Calculated properties

With DFT (PBEsol), we obtain for the (010) face of Hf3P2 (Pnma, #62) (slab thickness = 7.1 Å) a specific surface energy of 2.3 J/m2.
Calculations on the (11-20) face of magnesium tin nitride (R3m, #160) (slab thickness = 3.4 Å) with r2SCAN+D3(BJ) (remark: doubtful: it includes the strain energy of another functional's geometry) yield a specific surface energy of 1.5 J/m2.
With r2SCAN meta-GGA, we obtain for the (110) surface of zinc-blende AlAs (F-43m) (10.0 Å film) a specific surface energy of 0.9 J/m2.
With DFT (PBE), we obtain for the (001) face of ordered Ge0.5Si0.5O2 (P21/c, #14) (slab thickness = 7.1 Å) a specific surface energy of 1.3 J/m2.
With MACE-MPA-0 (machine-learned potential), we obtain for the (10-10) face of Ga5AlN6 (P31m, #157) (slab thickness = 9.5 Å) a specific surface energy of 1.6 J/m2.
With DFT (PBE), we obtain for the (010) face of TiMoP2 (Imm2, #44) (slab thickness = 9.9 Å) a specific surface energy of 2.4 J/m2.
With r2SCAN meta-GGA, we obtain for the (100) face of NiAl5 (C2/m, #12) (slab thickness = 6.7 Å) (remark: doubtful: it includes the strain energy of another functional's geometry) a specific surface energy of 1.0 J/m2.
Calculations on the (11-20) face of 9R lithium metal (slab thickness = 4.6 Å) with MEAM (force field) yield a specific surface energy of 0.4 J/m2.
With r2SCAN+rVV10, we obtain for the (100) surface of MoRuAl4 (Cmmm) (6.8 Å film) (remark: doubtful: it includes the strain energy of another functional's geometry) a specific surface energy of 1.9 J/m2.
With DFT (PBE), we obtain for the (110) surface of monoclinic CoGe (C2/m) (10.7 Å film) a specific surface energy of 1.5 J/m2.
Calculations on the (010) face of α-lithium metaborate (slab thickness = 8.7 Å) with DFT (PBEsol) yield a specific surface energy of 0.6 J/m2.
With DFT (PBE), we obtain for the (100) face of disodium tellurite (Pma2, #28) (slab thickness = 10.6 Å) a specific surface energy of 0.3 J/m2.
With DFT (PBE), we obtain for the (010) face of PdSeS (P21/c, #14) (slab thickness = 11.4 Å) (remark: doubtful: it includes the strain energy of another functional's geometry) a specific surface energy of 0.5 J/m2.
With PET-OMat-S (machine-learned potential), we obtain for the (100) face of Ca2Pd2Ge (Fdd2, #43) (slab thickness = 9.9 Å) a specific surface energy of 1.0 J/m2.
Calculations on the (10-10) face of Y2CO (R-3m, #166) (slab thickness = 5.0 Å) with DFT (PBE) (remark: doubtful: it includes the strain energy of another functional's geometry) yield a specific surface energy of 2.0 J/m2.
Calculations on the (010) face of TiMo (Cmmm, #65) (slab thickness = 4.6 Å) with DFT (PBEsol) yield a specific surface energy of 2.5 J/m2.
With DFT (PBEsol), we obtain for the (100) surface of RuO2 (P42/mnm) (8.9 Å film) a specific surface energy of 1.6 J/m2.
Calculations on the (110) face of Pt2Mo-type MoNi2 (slab thickness = 8.4 Å) with MACE-MPA-0 (machine-learned potential) yield a specific surface energy of 2.3 J/m2.
With DFT-LDA, we obtain for the (10-10) face of NiAs-type nickel bismuthide (P63/mmc, #194) (slab thickness = 10.7 Å) (remark: doubtful: it includes the strain energy of another functional's geometry) a specific surface energy of 1.1 J/m2.
With DFT-LDA, we obtain for the (001) face of B20 iron monosilicide (slab thickness = 8.8 Å) (remark: doubtful: it includes the strain energy of another functional's geometry) a specific surface energy of 2.9 J/m2.
Calculations on the (110) face of Sn2F3I (Cmcm, #63) (slab thickness = 4.1 Å) with DFT (PBEsol) yield a specific surface energy of 0.1 J/m2.
Experimentally, SiO2 (quartz, P3121) has a mean surface energy of 0.78 J/m² (powder). Calculations on the (0001) face of α-quartz silicon dioxide (P3221, #154) (slab thickness = 5.5 Å) with BKS (force field) yield a specific surface energy of 3.6 J/m2.
Measurements on HfC (phase not stated) find a mean surface energy of 1.825 J/m² (1773 K, multiphase equilibrium). Calculations on the (001) face of rock-salt hafnium monocarbide (Fm-3m, #225) (slab thickness = 11.6 Å) with PET-OMAD-S (machine-learned potential) yield a specific surface energy of 1.9 J/m2.
Calculations on the (010) face of GST-225 (Cm, #8) (slab thickness = 12.0 Å) with DFT-LDA (remark: doubtful: it includes the strain energy of another functional's geometry) yield a specific surface energy of 0.3 J/m2.
With r2SCAN meta-GGA, we obtain for the (10-10) face of hexagonal gallium(III) nitride (slab thickness = 13.8 Å) (remark: doubtful: it includes the strain energy of another functional's geometry) a specific surface energy of 2.0 J/m2.
Calculations on the (010) face of ordered Sb2Se1.5Te1.5 (C2/m, #12) (slab thickness = 6.2 Å) with DFT-LDA (remark: doubtful: it includes the strain energy of another functional's geometry) yield a specific surface energy of 0.6 J/m2.
With DFT-LDA, we obtain for the (110) face of Ti3MoCo2 (Fmm2, #42) (slab thickness = 6.4 Å) (remark: doubtful: it includes the strain energy of another functional's geometry) a specific surface energy of 2.8 J/m2.
With WC, we obtain for the (111) face of L12 scandium trialuminide (slab thickness = 7.1 Å) (remark: doubtful: it includes the strain energy of another functional's geometry) a specific surface energy of 1.4 J/m2.
With DFT (PBEsol), we obtain for the (11-20) face of PtSeTe (P3m1, #156) (slab thickness = 3.9 Å) a specific surface energy of 0.7 J/m2.
Calculations on the (010) face of NbMoAs2 (P21/m, #11) (slab thickness = 5.2 Å) with PET-MAD-S 1.6 (machine-learned potential) yield a specific surface energy of 1.7 J/m2.
Calculations on the (11-20) face of hexagonal indium(III) nitride (slab thickness = 5.4 Å) with r2SCAN meta-GGA yield a specific surface energy of 1.6 J/m2.
Calculations on the (11-20) face of 3R-silver indium oxide (slab thickness = 4.9 Å) with vdW-DF-cx (remark: doubtful: it includes the strain energy of another functional's geometry) yield a specific surface energy of 1.2 J/m2.